Computed values

[GGA-PBEsol] BaSrLa₂I₁₀ (space group C2, monoclinic): average volume per atom = 37.9 A^3/atom
[r²SCAN] BeMg3Se4 (space group R3m): m_e* = 0.22 m0
[rSCAN] magnesium selenate (space group I4̄, tetragonal): average volume per atom = 18.5 A^3/atom
[PET-MAD-S 1.6 (machine-learned potential)] GaAlBiSb (space group Cc, monoclinic): transverse sound velocity v_t of the polycrystalline aggregate = 2.116 km/s, elastic Debye temperature θ_D = 223.9 K
[HSE] B1 strontium monosulfide, -0.8% uniaxial strain along [111]: computed minimum vertical band gap = 3.967 eV [expt.: unstrained SrS (NaCl type, Fm-3m): smallest direct gap = 4.83 eV (single crystal, 2 K, direct gap at X point)]
[r²SCAN] InGa₄P₅ (space group R3m, rhombohedral), +2% uniaxial strain along [0001], other dimensions held: computed E_gap = 1.40 eV
[HSE] SnPbGe₄S₂Te₄ (space group Cm, monoclinic), +1.5% biaxial strain in the (001) plane: longest Sn–X distance (X = first-shell neighbor) = 2.715 Å, strain component in the direction normal to (001) = -1.315 %
[r²SCAN] KNaCu2Se2 (space group P-3m1), -3% biaxial strain in the (0001) plane: average volume per atom = 21.0 A^3/atom